Computed values

compound  space group  system  method  remark  minimum eigenvalue of ΔPij = Pij(saddle) − ⟨Pij(ground state)⟩, averaged over orientations, P being the elastic dipole tensor (positive for expansion) [eV]  middle principal value of the elastic dipole difference between the transition state and the orientational average of the ground state, positive for expansion [eV]  largest eigenvalue of ΔPij = Pij(saddle) − ⟨Pij(ground state)⟩ averaged over orientations (positive for lattice expansion) [eV]
GaAs  -  migration of the calcium interstitial, path: the lowest for long-range travel, charge +2  r2SCAN  this method missed its lab check  -6.1  8.0  8.0
anatase (TiO2)  -  migration of the iron interstitial, path: the lowest for long-range travel, charge +3  PBEsol  the supercell may bias an open shell's anisotropy; not checked against measurements  -6.7  1.8  4.1
rutile SnO2  P42/mnm, #136  migration of the ruthenium interstitial, path: the lowest for long-range travel, charge +2  PBEsol  a change of spin could lower the barrier; a rival form or path lies close; the supercell may bias an open shell's anisotropy; not checked against measurements  -17.7  16.2  20.1
GaP  -  migration of the chromium interstitial, path: the lowest for long-range travel, charge +1  PBEsol  not checked against measurements  1.0  4.3  4.3
cubic Y2O3  -  migration of the tungsten interstitial, path: the lowest for long-range travel, charge +2  r2SCAN  the supercell may bias an open shell's anisotropy; not checked against measurements  -6.9  8.7  13.1
CaF2  Fm-3m  In migration by the interstitial mechanism, path: the lowest for long-range travel, charge +1  PBEsol  depends on the cell's size; a rival form or path lies close; not checked against measurements  -6.2  -2.7  7.8
rutile GeO2  P42/mnm, #136  migration of the silver interstitial, path: the lowest for long-range travel along one line, charge +2  r2SCAN  the supercell may bias an open shell's anisotropy; not checked against measurements  -2.0  -0.2  -0.2
hexagonal La2O3  P-3m1, #164  migration of the palladium interstitial, path: the lowest for long-range travel within one plane, charge 0  r2SCAN  a rival form or path lies close; not checked against measurements  -4.3  -4.0  -0.9
zinc-blende ZnS  F-43m, #216  vacancy-assisted diffusion of substitutional gallium on zinc sites, path: the lowest for long-range travel, charge -1  HSE06  not checked against measurements  -6.1  -3.7  2.1